Q: What does r²SCAN give for ZrFe3Co3Ga6 in P-1?
A: The maximum sphere-projected spin moment is 2.64 μ_B.

Task: estimate the r2SCAN+rVV10 result for Sc2SeBr2 in R-3m.
Answer: L* value 77, colour parameter a* -27, b* value 53 and CIE 1976 a,b chroma 59

Task: estimate the r²SCAN result for BaAuInAl2 in I4mm.
Answer: shear elastic modulus 33.5 GPa, Young modulus 84.8 GPa, Poisson coefficient 0.26, density 6.82 g cm⁻³, bulk modulus 60.0 GPa and universal anisotropic index 0.57

Q: What does r²SCAN give for Ti3PSe3 in I4132?
A: The ε_2 at 3 eV excluding the intraband (Drude) term is 9.3 and the ε_2 at 5 eV excluding the intraband (Drude) term is 7.9.